First-principles data

Task: estimate the PBE0-D3(BJ) result for the gas-phase reaction Hf(NH2)(NMe2)3 → Hf(NMe2)3 + NH2.
Answer: d_reactant(Hf-N), leaving ligand 2.049 Å, total Wiberg-Mayer bond index to the leaving ligand 0.98, inverse compliance constant of the breaking bond 287 N/m, QTAIM charge of the leaving ligand in the reactant -0.65 e and electronic dissociation energy with fragments kept at their geometries in the reactant 457 kJ mol⁻¹